DFT results

r2SCAN run on Zn3Au2Y2 (C2/m, no. 12) finished: stiffness matrix element C11 = 136 GPa, stiffness matrix element C12 = 83.9 GPa, stiffness matrix element C13 = 69.6 GPa, stiffness matrix element C22 = 148 GPa, stiffness matrix element C23 = 69.0 GPa, stiffness matrix element C33 = 129 GPa
r2SCAN run on La3RbF10 (Fm-3m, no. 225) finished: La–F nearest-neighbor distance = 2.35 angstrom, Rb–F nearest-neighbor distance = 2.96 angstrom
r2SCAN run on Fe3Rh4Si (I4/mmm) finished: CIE L* = 78, CIELAB a* = 1, CIELAB yellow-blue coordinate b* = -2, C* value in CIELAB color space = 2
r2SCAN run on Zn5Cu2La (Immm, no. 71) finished: magnitude of e²qQ/h at the Cu site = 4.52 MHz, highest zero-field quadrupole resonance frequency of the Cu nuclei = 2.29 MHz
r2SCAN run on Ag2CdO4 (I41/amd) finished: Ag 4d orbital occupancy per atom = 9.0, VBM-referenced center of mass of the occupied Ag 4d partial DOS = -3.95 eV, Cd 4d orbital occupancy per atom = 9.9, VBM-referenced center of mass of the occupied Cd 4d partial DOS = -6.82 eV, O 2p orbital occupancy per atom = 5.0, VBM-referenced center of mass of the occupied O 2p partial DOS = -2.63 eV
r2SCAN run on PbEu2 (Pnma, no. 62) finished: average QTAIM atomic volume of Eu = 25.5 Å³, average QTAIM atomic volume of Pb = 51.3 Å³
HSE06 run on C10H8CdN2O2S2 (P2_1/c, no. 14) finished: computed band gap Eg = 3.03 eV
r2SCAN run on SnPd4Si3 (Pm, no. 6) finished: palladium 4d density of states at the Fermi energy per eV per palladium atom = 0.16, tin 5s density of states at the Fermi energy per eV per tin atom = 0.062, tin 5p density of states at the Fermi energy per eV per tin atom = 0.25, silicon 3p density of states at the Fermi energy per eV per silicon atom = 0.26